Simulation summary

- amorphous Si81Al19 oxynitride with 48% N: r²SCAN+rVV10 (remark: a learned potential made the glass) electronic dielectric constant 3.20, static dielectric constant 7.16
- a-Te-Se-Ge (22 at.% Se and 20 at.% Ge, balance Te): r²SCAN+rVV10 (remark: a learned potential made the glass) harmonic heat capacity (100 K) 0.182 J/(g K), harmonic heat capacity (150 K) 0.207 J/(g K), harmonic heat capacity (200 K) 0.218 J/(g K), harmonic heat capacity (250 K) 0.224 J/(g K), harmonic heat capacity (300 K) 0.227 J/(g K), harmonic heat capacity (400 K) 0.231 J/(g K)
- a-ITO (In:Sn = 54:46): r²SCAN+rVV10 (remark: a learned potential made the glass) density 6.731 g/cm³, Young's modulus 115.097 GPa, mean coordination of the cations 5.793, mean bond length 2.119 Å, formation energy -1.772 eV/atom
- a-La₂O₃, Lu_La, mean over sites: r²SCAN (remark: the same calculation in HSE06 failed its lab check; a learned potential made the glass) transition level above valence band (+1/0) 0.05 eV, transition level above valence band (0/-1) 3.41 eV
- amorphous titanium tantalum lanthanum oxide (Ti₀.₅₃Ta₀.₂₇La₀.₂O₂.₀₃₅): r²SCAN with HSE06's shift (remark: a learned potential made the glass) computed Tauc gap 4.324 eV, refractive index at 633 nm 2.216
- amorphous tantalum niobium zirconium lanthanum oxide (Ta₀.₆₆Nb₀.₁₈Zr₀.₁₁La₀.₀₅O₂.₃₉₅): r²SCAN+rVV10 (remark: a learned potential made the glass) mean Born charge (La) 4.62 e, mean Born charge (Nb) 6.14 e, mean Born charge (O) -2.49 e, mean Born charge (Ta) 6.09 e, mean Born charge (Zr) 5.55 e
- a-Al₂SiO₅, Hf_Al: HSE (remark: this method failed its lab check; a learned potential made the glass; HSE06 spreads holes too much in silica) standard deviation over sites of the transition level above valence band (+1/0) 0.47 eV, standard deviation over sites of the transition level above valence band (0/-1) 0.80 eV, standard deviation over sites of the transition level above valence band (+1/-1) 0.39 eV
- a-S-As-Se (9 at.% As and 6 at.% Se, balance S): r²SCAN+rVV10 (remark: a learned potential made the glass) harmonic heat capacity (500 K) 0.614 J/(g K), harmonic heat capacity (600 K) 0.623 J/(g K)
- amorphous hafnium zirconium aluminum oxide (Hf₀.₄₁Zr₀.₃₂Al₀.₂₇O₁.₈₆₅): r²SCAN+rVV10 (remark: a learned potential made the glass; this method failed its lab check; its conductivities tend to be low) Allen-Feldman thermal conductivity (100 K) 0.412 W/(m K), Allen-Feldman thermal conductivity (150 K) 0.596 W/(m K), Allen-Feldman thermal conductivity (200 K) 0.739 W/(m K), Allen-Feldman thermal conductivity (250 K) 0.844 W/(m K), Allen-Feldman thermal conductivity (400 K) 1.02 W/(m K), Allen-Feldman thermal conductivity (500 K) 1.07 W/(m K)
- a-Hf-Y-La-O (cation ratio Hf:Y:La = 76:18:6): r²SCAN+rVV10 (remark: a learned potential made the glass) electronic dielectric constant 4.35, static dielectric constant 22.2
- a-As₅Te₄Se: r²SCAN+rVV10 (remark: a learned potential made the glass) mean Born charge (As) 0.74 e, mean Born charge (Se) -1.53 e, mean Born charge (Te) -0.55 e
- a-ITO (In:Sn = 90:10): r²SCAN+rVV10 (remark: a learned potential made the glass; this method failed its lab check; its conductivities tend to be low) Allen-Feldman thermal conductivity (100 K) 0.457 W/(m K), Allen-Feldman thermal conductivity (150 K) 0.600 W/(m K), Allen-Feldman thermal conductivity (200 K) 0.699 W/(m K), Allen-Feldman thermal conductivity (250 K) 0.766 W/(m K), Allen-Feldman thermal conductivity (400 K) 0.866 W/(m K), Allen-Feldman thermal conductivity (500 K) 0.895 W/(m K)
- a-SnO₂: r²SCAN+rVV10 (remark: a learned potential made the glass; this method failed its lab check; its conductivities tend to be low) Allen-Feldman thermal conductivity (100 K) 0.420 W/(m K), Allen-Feldman thermal conductivity (150 K) 0.560 W/(m K), Allen-Feldman thermal conductivity (200 K) 0.660 W/(m K), Allen-Feldman thermal conductivity (250 K) 0.730 W/(m K), Allen-Feldman thermal conductivity (400 K) 0.841 W/(m K), Allen-Feldman thermal conductivity (500 K) 0.875 W/(m K)
- amorphous Co-B-C alloy (19 at.% B and 6 at.% C, balance Co): r²SCAN (remark: a learned potential made the glass; this method failed its lab check) vibrational thermal conductivity at 300 K 0.86 W/(m K)
- a-Si₀.₅C₀.₅:H (38 at.% H, density 1.929 g/cm³): r²SCAN+rVV10 (remark: a learned potential made the glass) Young's modulus 98.237 GPa, mean bond length 1.899 Å, formation energy 0.008 eV/atom, pressure -2.241 GPa
- amorphous bismuth aluminum tellurium oxide (Bi₀.₃₅Al₀.₁₉Te₀.₄₆O₁.₇₃): r²SCAN+rVV10 (remark: a learned potential made the glass; this method failed its lab check; its conductivities tend to be low) Allen-Feldman thermal conductivity (100 K) 0.268 W/(m K), Allen-Feldman thermal conductivity (150 K) 0.346 W/(m K), Allen-Feldman thermal conductivity (200 K) 0.401 W/(m K), Allen-Feldman thermal conductivity (250 K) 0.441 W/(m K), Allen-Feldman thermal conductivity (400 K) 0.506 W/(m K), Allen-Feldman thermal conductivity (500 K) 0.527 W/(m K)